H2O* → OH* + H* on Ir(111) precovered with 13.6 F/nm², 1.03 nm² surface supercell; RPBE//rev-vdW-DF2; activation energy from the adsorbed reactant 1.98 eV; activation barrier for the back reaction starting from separately adsorbed products 0.52 eV; coverage-induced shift of the transition-state energy from its clean-surface value, both relative to the gas phase -0.02 eV
reaction NH* + O* → OH* + N* on Ni/Si-terminated NiSi(010) (axes b < a < c); harmonic transition-state theory on RPBE//rev-vdW-DF2; common logarithm of the rate constant of the forward reaction in s⁻¹ per site, at 200 °C and unit coverages -3.2; common logarithm of the rate constant of the forward reaction in s⁻¹ per site, at 300 °C and unit coverages -0.4; common logarithm of the rate constant of the forward reaction in s⁻¹ per site, at 400 °C and unit coverages 1.6; log10(k_rev/s⁻¹) at 300 °C, per site at unit coverages 4.2
oxygen vacancy (V_O) close to the interface between amorphous Al2O3 and amorphous InGaZnO4, 2.0 Å into the amorphous Al2O3 from interface 1, total charge +1, reaction: H in the O vacancy → the vacancy + H on a nearby anion; r2SCAN + transition-state theory with a kT/h prefactor (remark: one path at one site in one model; the products have a lower arrangement; not checked against measurements); log10 kr (s⁻¹, ZPE-corrected, T = 125 °C) 4.1; log10 kr (s⁻¹, ZPE-corrected, T = 400 °C) 8.0
product complex of the gas-phase reaction Al(CH3CH(CH3)O)(CH3)2 + SiH(NH2)3 → AlH(CH3CH(CH3)O)(CH3) + Si(CH3)(NH2)3, singlet; second reactant: a molecular model of a hydride on nitride; surface modeled: silicon nitride; r2SCAN-D4//ωB97X-D3(BJ) (remark: not checked against measurements); ΔH_298 with respect to the isolated reactants -126.3 kJ mol⁻¹
elementary step cyclo[CH(SiH)CHCHCHCH]_ads → cyclo[CH(Si)CHCHCHCH]_ads + H_ads at the Si-terminated Mo3Si(110) surface; rev-vdW-DF2 (remark: not checked against measurements); reaction energy relative to isolated adsorbed species, without coadsorbate interactions 0.23 eV
dissociation of adsorbed CH3CC into adsorbed CH2CC and H on Mo(321); optB88-vdW//rev-vdW-DF2 (remark: not checked against measurements); reaction energy relative to isolated adsorbed species, without coadsorbate interactions -0.23 eV
tetragonal (P42/nmc) phase of HfO2 doped with Ca on 6.25% of cation sites, with 3.12% of the O sites vacant for charge compensation, Hf30Ca2O62 SQS supercell, one configuration, matched to the polar phase's (111) plane at 0% biaxial strain, own lowest-energy orientation; DFT-PBEsol (remark: not checked against measurements; the tetragonal cell is distorted, and is tetragonal only on average); average high-frequency dielectric constant ε∞ 5.01
gaseous GeHF3, name: trifluorogermane; ωB97M-V//ωB97X-D3(BJ); ionization energy without geometry relaxation 14.24 eV
a-InGaO (In:Ga = 1:2), Ga atom (bonded to 5 O; 3.75 Å from the defect) at interstitial H (charge -1; as H on metal; nearest metals In at 1.9 Å, In at 1.9 Å, Ga at 2.7 Å, Ga at 2.8 Å and Ga at 3.3 Å); DFT (r2SCAN) (remark: such values missed their lab check; a learned potential made the glass; usually not the lowest form at this charge); NQCC C_Q for Ga-71 22.9 MHz; electric field gradient asymmetry parameter 0.70
electron-impact dissociative attachment of Si2H5Cl gas forming SiH2ClSiH2 and H⁻, parent molecule: chlorodisilane; PBE0-D3(BJ)//ωB97X-D3(BJ) (remark: not checked against measurements); thermochemical threshold at 0 K 2.98 eV
amorphous SiO2 with 4.1 OH per 100 Å² of surface, reaction O-H* + SiH3(NiPr2) → O-SiH3* + HNiPr2 (SiH3(NiPr2) = (diisopropylamino)silane), 1.45 nm² slab cell, gas phase at 10 Pa; transition-state theory on r2SCAN+rVV10 (remark: this method missed its lab check on sticking probabilities; one patch of a glass that a learned potential made; the reference surface relaxed to a lower form; the slab has a lower form); log10(net TOF / s⁻¹) at 150 °C, without competing reactions 4.3; log10(net TOF / s⁻¹) at 250 °C, without competing reactions 3.9; log10(net TOF / s⁻¹) at 350 °C, without competing reactions 3.0; log10(net TOF / s⁻¹) at 450 °C, without competing reactions 2.3
H-terminated Si0.5Ge0.5(100)-(2×1) with one H per dimer atom, etch step (*Ge)2(*SiH)GeH + O(g) → (*Ge)2(*SiH)Ge• + OH(g) (O• taking H), 1.22 nm² supercell; rev-vdW-DF2//r2SCAN+rVV10 (remark: r2SCAN+rVV10 missed its lab check on barriers; a spin crossing wasn't calculated; a structure isn't fully relaxed; no saddle was found; one random arrangement of the alloy; other bonds change too; semilocal DFT tends to lower or remove radicals' barriers); overall energy barrier (largest increase from any state to a subsequent one, including desorption) 2.50 eV
AlN(10-10), with one OH on each top Al and one H on each top N, after adsorbing 2.2 HF per nm², reaction HF(g) → HF(surface, split or whole), surface unit cell of 0.93 nm²; rev-vdW-DF2//r2SCAN+rVV10 (remark: not checked against measurements; a rebuilt layer, which a real surface needn't reach; the starting surface has a lower form); mean reaction energy between zero coverage and this coverage -2.03 eV; average ΔE of reaction over the coverage range from 1.1 per nm² to the present coverage -1.69 eV
gas-phase reaction MgCpCl → MgCp + Cl; a collision-limit estimate on PBE0-D3(BJ) (remark: not checked against measurements); log10(k∞,max/s⁻¹) at 200 °C -34.5; log10(k∞,max/s⁻¹) at 300 °C -25.6; log10(k∞,max/s⁻¹) at 400 °C -19.3
gas-phase reaction AsH2Et → AsH + C2H6; PBE0-D3(BJ) (remark: not checked against measurements; the products need a change of spin); ΔH‡ (298 K), one step 198.5 kJ mol⁻¹; activation entropy ΔS‡ at T = 298 K and p = 1 bar for a single step 7 J/(mol K)
a free-standing (110) film of 6 cation layers cut from tetragonal (P42/nmc) HfO2, indexed on a 3.6 × 3.6 × 5.2 Å cell, with 2 HCl taken up on each face per 26 Å² cell; r2SCAN+rVV10 (remark: not checked against measurements; it may have no barrier to the lower form; sensitive to the arrangement of H; only metastable); abs(E_vac(top face) − E_vac(bottom face)) 0.01 eV
the reaction Al(CH3CH(CH2)CH3)3Cl* → Al(CH3CH(CH2)CH3)2Cl* + CH3CH(CH2)CH3* on Al-terminated Al3Ta(110); optB88-vdW//rev-vdW-DF2 (remark: the same calculation in rev-vdW-DF2 missed its lab check; an earlier saddle may be higher; only an estimate, as no saddle converged; further bonds break past the saddle); activation energy from the adsorbed reactant 0.43 eV
Al_5/CH3–Si(111) (one CH3 on each top-layer Si atom), unreacted on the surface; DFT-PBEsol (remark: the same calculation in r2SCAN+rVV10 missed its lab check; may include a change of the surface itself); energy of the heaped or upright form less the flat-lying form -0.06 eV
the reaction Al(CH3)2* + TiF4* → Al(CH3)2F* + TiF3* on Al-terminated Al3Ti(110); harmonic transition-state theory on rev-vdW-DF2 (remark: this method missed its lab check on barriers; the saddle has no imaginary mode on a rigid slab); common logarithm of the rate constant of the forward reaction in s⁻¹ per site, at 200 °C and unit coverages 6.0; common logarithm of the rate constant of the forward reaction in s⁻¹ per site, at 300 °C and unit coverages 7.2; common logarithm of the rate constant of the forward reaction in s⁻¹ per site, at 400 °C and unit coverages 8.0; log10(k_rev/s⁻¹) at 300 °C, per site at unit coverages 10.9
amorphous InGaZnO4 (cooled at 270 K/ps), O atom (bonded to 1 In, 1 Ga and 1 Zn; 3.08 Å from the defect) at an O vacancy holding one H (charge +1; as H on metal; the missing O was bonded to 2 In and 1 Ga; nearest metals Ga at 1.9 Å, In at 2.3 Å, In at 2.6 Å, Zn at 2.8 Å and In at 3.1 Å); LAK on r2SCAN geometries (remark: such values missed their lab check; a learned potential made the glass); ¹⁷O quadrupolar coupling constant C_Q 4.69 MHz
2-atom platinum nucleus on the clean α-Al2O3(0001) surface, lowest-energy structure found, unreacted with the surface; DFT-PBEsol (remark: the same calculation in r2SCAN+rVV10 missed its lab check; the flat form isn't level); binding energy per atom relative to isolated adatoms (positive = bound) 1.01 eV; binding energy of one atom to the rest of the adsorbed cluster, relative to an isolated adatom (positive if bound) 2.03 eV; formation energy per metal atom (reference: bulk metal) 2.87 eV
H2O2/InP(110) adsorption system with a bare substrate, coverage 0.68 × 10¹⁴ cm⁻², molecular state; rev-vdW-DF2//r2SCAN+rVV10 (remark: the same calculation in r2SCAN+rVV10 missed its lab check; at best metastable, as a reacted form is lower in r2SCAN+rVV10); adsorption energy (negative if bound) -0.82 eV
isolated Zr atom on free-standing monolayer 1H-MoS2 with one ring bounded by three vacant S columns, at its final position after adsorption; r2SCAN+rVV10 (remark: this method missed its lab check); distance of the atom from the monolayer mid-plane 1.79 Å
gas-phase protolysis Rh(acac)3 + CH3OH → Rh(CH3O)(acac)2 + Hacac, Hacac: acetylacetone (enol), acac: acetylacetonate; transition-state theory with Eckart tunneling on r2SCAN-D4//ωB97X-D3(BJ) (remark: the same calculation in ωB97M-V missed its lab check on rates; in ωB97M-V at 300 °C it's limited by the products' separation, so only an upper bound; a second search found a slower path, over a saddle); log₁₀[k∞(100 °C)/(cm³ molec⁻¹ s⁻¹)] -28.1; log₁₀[k∞(200 °C)/(cm³ molec⁻¹ s⁻¹)] -23.6; log₁₀[k∞(300 °C)/(cm³ molec⁻¹ s⁻¹)] -20.7; log₁₀[k∞(400 °C)/(cm³ molec⁻¹ s⁻¹)] -19.2